Calculated properties

CuMg3N [Pm-3m, #221] / PBEsol / calculated energy band gap: 0.00 eV
NbCsCl3 [P63/mmc, #194] / PET-OMat-S (machine-learned potential) / minimum optical phonon frequency ω_min at the Γ point (imaginary modes negative): -157.2 1/cm